HSE06 on r²SCAN geometries run on a-InGaZnO (In:Ga:Zn = 1:4:1), O atom (bonded to 3 In; 2.68 Å from the defect) at interstitial H (charge -1; as H on metal; nearest metals In at 1.7 Å, Ga at 2.6 Å, In at 2.7 Å, Ga at 2.8 Å and Zn at 2.8 Å) (remark: such values missed their lab check; a learned potential made the glass; usually not the lowest form at this charge; the sign means little, as η is near 1) finished: ¹⁷O quadrupole coupling C_Q (eQV_zz/h) = 3.27 MHz
r²SCAN with semicore states run on a-InGaZnO (In:Ga:Zn = 10:1:1), O atom (bonded to 3 In and 1 Ga at 1.90 to 2.46 Å), pristine structure from quench run 7 (remark: such values missed their lab check; a learned potential made the glass) finished: ¹⁷O quadrupole coupling C_Q (eQV_zz/h) = 3.14 MHz
LAK on r²SCAN geometries run on amorphous indium gallium oxide with an atomic In:Ga ratio of 2:1, O atom (bonded to 2 In and 2 Ga at 1.94 to 2.38 Å), pristine structure from quench run 6 (remark: such values missed their lab check; a learned potential made the glass) finished: ¹⁷O quadrupole coupling C_Q (eQV_zz/h) = 3.32 MHz
LAK on r²SCAN geometries run on amorphous In-Ga-Zn oxide (In:Ga:Zn = 4:1:1), O atom (bonded to 4 In; 2.79 Å from the defect) at an O vacancy (charge 0; the missing O was bonded to 4 In; nearest metals In at 1.6 Å, In at 1.9 Å, In at 2.0 Å, In at 2.7 Å and In at 3.6 Å) (remark: such values missed their lab check; a learned potential made the glass) finished: ¹⁷O quadrupole coupling C_Q (eQV_zz/h) = -2.67 MHz
HSE06 on r²SCAN geometries run on amorphous gallium zinc oxide with an atomic Ga:Zn ratio of 5:1, O atom (bonded to 3 Ga; 3.60 Å from the defect) at an O vacancy holding one H (charge +1; as H on metal; the missing O was bonded to 2 Ga and 1 Zn; nearest metals Ga at 1.8 Å, Ga at 2.2 Å, Zn at 2.4 Å, Ga at 2.9 Å and Ga at 3.1 Å) (remark: such values missed their lab check; a learned potential made the glass) finished: ¹⁷O quadrupole coupling C_Q (eQV_zz/h) = 5.95 MHz
r2SCAN run on amorphous indium zinc oxide with an atomic In:Zn ratio of 2:1, O atom (bonded to 3 In and 1 Zn; 2.95 Å from the defect) at an O vacancy (charge 0; the missing O was bonded to 3 In and 1 Zn; nearest metals In at 1.6 Å, In at 2.1 Å, In at 2.4 Å, Zn at 2.7 Å and In at 3.7 Å) (remark: such values missed their lab check; a learned potential made the glass; it may ionize in a larger cell) finished: ¹⁷O quadrupole coupling C_Q (eQV_zz/h) = -1.29 MHz, quadrupolar asymmetry = 0.62
r²SCAN with semicore states run on amorphous indium gallium oxide with an atomic In:Ga ratio of 1:2, O atom (bonded to 1 In and 3 Ga at 1.94 to 2.23 Å), pristine structure from quench run 3 (remark: such values missed their lab check; a learned potential made the glass) finished: ¹⁷O quadrupole coupling C_Q (eQV_zz/h) = 1.46 MHz
r2SCAN run on amorphous indium zinc oxide with an atomic In:Zn ratio of 1:3, O atom (bonded to 4 Zn; 3.71 Å from the defect) at interstitial H (charge -1; as a hydroxyl; nearest metals Zn at 2.3 Å, Zn at 2.5 Å, Zn at 2.7 Å, In at 2.7 Å and In at 2.7 Å) (remark: such values missed their lab check; a learned potential made the glass; it may ionize in a larger cell; metals trap two of the electrons, and in HSE06 such forms are almost never as stable as charge +1) finished: ¹⁷O quadrupole coupling C_Q (eQV_zz/h) = 3.46 MHz, quadrupolar asymmetry = 0.69
LAK on r²SCAN geometries run on a-InGaZnO (In:Ga:Zn = 2:1:3), O atom (bonded to 2 In and 2 Zn; 3.56 Å from the defect) at interstitial H (charge -1; as a hydroxyl; nearest metals Zn at 2.4 Å, Zn at 2.5 Å, Ga at 2.5 Å, In at 2.8 Å and Ga at 3.0 Å) (remark: such values missed their lab check; a learned potential made the glass; metals trap two of the electrons, and in HSE06 such forms are almost never as stable as charge +1; includes a lasting rearrangement of the glass) finished: ¹⁷O quadrupole coupling C_Q (eQV_zz/h) = -2.87 MHz
r2SCAN run on a-InGaZnO (In:Ga:Zn = 2:3:1), O atom (bonded to 2 Ga; to 3 Ga without the defect; 1.68 Å from the defect) at interstitial H (charge -1; as a hydroxyl; nearest metals Ga at 2.3 Å, Zn at 2.5 Å, In at 2.6 Å, Ga at 3.1 Å and In at 3.1 Å) (remark: such values missed their lab check; a learned potential made the glass; metals trap two of the electrons, and in HSE06 such forms are almost never as stable as charge +1; includes a lasting rearrangement of the glass) finished: ¹⁷O quadrupole coupling C_Q (eQV_zz/h) = -4.40 MHz, quadrupolar asymmetry = 0.89
HSE06 on r²SCAN geometries run on a-InGaZnO (In:Ga:Zn = 3:2:1), O atom (bonded to 2 In and 1 Ga; 2.62 Å from the defect) at interstitial H (charge -1; as H on metal; nearest metals Zn at 1.6 Å, In at 1.9 Å, In at 2.8 Å, Ga at 3.1 Å and In at 3.4 Å) (remark: such values missed their lab check; a learned potential made the glass; usually not the lowest form at this charge; includes a lasting rearrangement of the glass) finished: ¹⁷O quadrupole coupling C_Q (eQV_zz/h) = 5.56 MHz
r2SCAN run on a-InGaZnO (In:Ga:Zn = 5:1:6), O atom (of a hydroxyl; neighbours Zn at 1.96 Å (which has 4 O), Zn at 1.99 Å (4 O), In at 2.18 Å (4 O); H at 1.008 Å; 1.01 Å from the defect) at interstitial H (charge +1; as a hydroxyl; nearest metals Zn at 2.4 Å, Zn at 2.4 Å, In at 2.6 Å, Ga at 2.7 Å and In at 2.9 Å) (remark: such values missed their lab check; a learned potential made the glass) finished: ¹⁷O quadrupole coupling C_Q (eQV_zz/h) = -3.57 MHz, quadrupolar asymmetry = 0.61
r2SCAN run on amorphous In-Ga-Zn oxide (In:Ga:Zn = 3:1:2), O atom (bonded to 3 In; 3.22 Å from the defect) at interstitial H (charge -1; as H on metal; nearest metals Zn at 1.7 Å, In at 1.8 Å, In at 2.8 Å, In at 2.8 Å and Ga at 3.4 Å) (remark: such values missed their lab check; a learned potential made the glass; usually not the lowest form at this charge) finished: ¹⁷O quadrupole coupling C_Q (eQV_zz/h) = 4.59 MHz, quadrupolar asymmetry = 0.56
r²SCAN with semicore states run on amorphous Ga-Zn oxide (Ga:Zn = 1:1), O atom (bonded to 1 Ga and 2 Zn at 1.81 to 2.00 Å), defect-free, quenched sample 6 (remark: such values missed their lab check; a learned potential made the glass) finished: ¹⁷O quadrupole coupling C_Q (eQV_zz/h) = -2.65 MHz
HSE06 on r²SCAN geometries run on amorphous Ga₂O₃, O atom (neighbours Ga at 1.81 Å (which has 4 O), Ga at 1.85 Å (5 O), Ga at 1.96 Å (3 O); 2.5 Å from the defect) at an O vacancy (charge 0; the missing O was bonded to 2 Ga; nearest metals Ga at 1.4 Å, Ga at 1.6 Å, Ga at 2.7 Å, Ga at 3.6 Å and Ga at 3.6 Å) (remark: such values missed their lab check; a learned potential made the glass) finished: ¹⁷O quadrupole coupling C_Q (eQV_zz/h) = 6.93 MHz, quadrupolar asymmetry = 0.38
HSE06 on r²SCAN geometries run on a-InGaZnO (In:Ga:Zn = 2:1:1), O atom (bonded to 4 In; 3.65 Å from the defect) at interstitial H (charge -1; as a hydroxyl; nearest metals Zn at 2.6 Å, In at 2.7 Å, In at 3.0 Å, In at 3.1 Å and In at 3.1 Å) (remark: such values missed their lab check; a learned potential made the glass; metals trap two of the electrons, and in HSE06 such forms are almost never as stable as charge +1; includes a lasting rearrangement of the glass) finished: ¹⁷O quadrupole coupling C_Q (eQV_zz/h) = 2.20 MHz
HSE06 on r²SCAN geometries run on amorphous gallium zinc oxide with an atomic Ga:Zn ratio of 1:5, O atom (bonded to 4 Zn; 2.71 Å from the defect) at an O vacancy with one H 2.8 Å away (charge -1; as H on metal; the missing O was bonded to 1 Ga and 2 Zn; the metals nearest to the vacant site are Zn at 1.5 Å, Ga at 1.6 Å, Zn at 1.9 Å, Zn at 3.2 Å and Zn at 3.5 Å) (remark: such values missed their lab check; a learned potential made the glass; metals trap two of the electrons, and in HSE06 such forms are almost never as stable as charge +1) finished: ¹⁷O quadrupole coupling C_Q (eQV_zz/h) = 3.27 MHz
r2SCAN run on amorphous gallium zinc oxide with an atomic Ga:Zn ratio of 2:1, O atom (bonded to 3 Ga; 3.85 Å from the defect) at an O vacancy (charge +2; the missing O was bonded to 2 Ga and 1 Zn; nearest metals Zn at 1.7 Å, Ga at 2.2 Å, Ga at 2.6 Å, Ga at 3.1 Å and Zn at 3.1 Å) (remark: such values missed their lab check; a learned potential made the glass; includes a lasting rearrangement of the glass) finished: ¹⁷O quadrupole coupling C_Q (eQV_zz/h) = 5.88 MHz, quadrupolar asymmetry = 0.44
HSE06 on r²SCAN geometries run on amorphous In-Ga-Zn oxide (In:Ga:Zn = 5:1:3), O atom (bonded to 2 In and 2 Zn; 3.20 Å from the defect) at interstitial H (charge -1; as a hydroxyl; nearest metals Zn at 2.6 Å, Zn at 2.6 Å, In at 2.6 Å, In at 2.6 Å and Ga at 2.7 Å) (remark: such values missed their lab check; a learned potential made the glass; metals trap two of the electrons, and in HSE06 such forms are almost never as stable as charge +1; includes a lasting rearrangement of the glass) finished: ¹⁷O quadrupole coupling C_Q (eQV_zz/h) = -0.53 MHz
r2SCAN run on amorphous indium gallium oxide with an atomic In:Ga ratio of 1:5, O atom (bonded to 3 Ga; 3.02 Å from the defect) at an O vacancy holding one H (charge -1; as H on metal; the missing O was bonded to 3 Ga; nearest metals Ga at 1.9 Å, Ga at 2.1 Å, Ga at 2.2 Å, Ga at 3.2 Å and Ga at 3.3 Å) (remark: such values missed their lab check; a learned potential made the glass; metals trap two of the electrons, and in HSE06 such forms are almost never as stable as charge +1) finished: ¹⁷O quadrupole coupling C_Q (eQV_zz/h) = 4.90 MHz, quadrupolar asymmetry = 0.26
HSE06 on r²SCAN geometries run on melt-quenched amorphous InGaZnO₄ (quench rate 3 K/ps), O atom (neighbours Ga at 1.83 Å (which has 4 O), Ga at 1.84 Å (4 O), In at 2.33 Å (4 O); 3.62 Å from the defect) at an O vacancy (charge 0; the missing O was bonded to 1 In, 1 Ga and 1 Zn; nearest metals Zn at 1.5 Å, In at 1.6 Å, Ga at 2.6 Å, Ga at 3.3 Å and In at 3.7 Å) (remark: such values missed their lab check; a learned potential made the glass) finished: ¹⁷O quadrupole coupling C_Q (eQV_zz/h) = 5.51 MHz, quadrupolar asymmetry = 0.62
LAK on r²SCAN geometries run on amorphous indium zinc oxide with an atomic In:Zn ratio of 1:1, O atom (bonded to 3 In and 2 Zn; 3.95 Å from the defect) at interstitial H (charge +1; as a hydroxyl; nearest metals In at 2.6 Å, Zn at 2.6 Å, In at 2.6 Å, In at 2.7 Å and In at 3.2 Å) (remark: such values missed their lab check; a learned potential made the glass) finished: ¹⁷O quadrupole coupling C_Q (eQV_zz/h) = 0.98 MHz
LAK on r²SCAN geometries run on amorphous gallium zinc oxide with an atomic Ga:Zn ratio of 1:2, O atom (bonded to 1 Ga and 3 Zn at 1.94 to 2.06 Å), pristine structure from quench run 3 (remark: such values missed their lab check; a learned potential made the glass) finished: ¹⁷O quadrupole coupling C_Q (eQV_zz/h) = -2.54 MHz
LAK on r²SCAN geometries run on amorphous indium zinc oxide with an atomic In:Zn ratio of 1:5, O atom (bonded to 4 Zn; 2.95 Å from the defect) at an O vacancy holding one H (charge +1; as H on metal; the missing O was bonded to 4 Zn; nearest metals Zn at 1.9 Å, Zn at 2.0 Å, Zn at 2.1 Å, Zn at 2.1 Å and Zn at 3.5 Å) (remark: such values missed their lab check; a learned potential made the glass) finished: ¹⁷O quadrupole coupling C_Q (eQV_zz/h) = 2.16 MHz